Simulation summary

DFT-r2SCAN gives orthorhombic NiRh5Zn6 [Immm, no. 71] a principal EFG component Vzz at the Ni site of 0.60 ×10²¹ V/m², a nickel electric field gradient (EFG) asymmetry parameter of 0.71, a magnitude of the Ni quadrupole coupling constant of 2.35 MHz and a highest ν_NQR(Ni) of 1.27 MHz.

DFT-r2SCAN gives hexagonal AgPd [P-6m2, no. 187] an interband imaginary permittivity ε″ at 3 eV of 11 and an interband imaginary permittivity ε″ at 5 eV of 4.5.

DFT-r2SCAN gives NbRhIr4 [Cmmm] a C_abs/V of a small sphere in water (400–700 nm) of 7.6 μm²/μm³ and a C_abs/V of a small sphere in water (700–1350 nm) of 2.8 μm²/μm³.

DFT-r2SCAN gives monoclinic Au5Ca4Pd2 [P2/m, no. 10] an average Bader volume of Ca of 13.4 Å³, an average Bader volume of Pd of 24.4 Å³ and an average Bader volume of Au of 28.2 Å³.

r2SCAN+rVV10 gives C4H13Cl2N5O2 [C2/c] an electron effective mass of 7.50 m_0.

DFT-r2SCAN predicts that orthorhombic FeMn6Ru5 [Immm, no. 71] has a magnetization M of 0.00 Bohr magnetons per atom.

DFT-r2SCAN gives tetragonal In2MgSr [P4/mmm, no. 123] a volume per atom of 27.4 Å³ per atom.

r2SCAN+rVV10 gives orthorhombic BrClSn [Pnma, no. 62] a calculated volume deformation potential of the minimum direct band gap of 0.62 eV and a K of 17.0 GPa.

DFT-r2SCAN predicts that monoclinic Fe3Sc2Si4 [P21/c, no. 14] has a Sc 3d projected DOS at the Fermi level (states/eV per Sc atom) of 0.48, a Fe 3d projected DOS at the Fermi level (states/eV per Fe atom) of 0.74 and a Si 3p projected DOS at the Fermi level (states/eV per Si atom) of 0.20.

DFT-r2SCAN gives orthorhombic Ba3Li2Si2 [Pbcm, no. 57] a volume per atom of 30.3 Å³ per atom.

DFT-r2SCAN predicts that BiCuSnS4 [Imma] has a lightness in the CIE L*a*b* color space of 63, an a* coordinate in CIELAB color space of -1, a yellowness (b*) of -7 and a C* value in CIELAB color space of 8.

r2SCAN shifted to the HSE06 gap gives weberite CuF7InNa2 a long-wavelength index of refraction of 1.42, a high-frequency dielectric constant of 2.02, a RI at 589 nm of 1.43, a birefringence Δn at long wavelengths of 0.028, a birefringence (λ = 589 nm) of 0.032 and a νd of 71.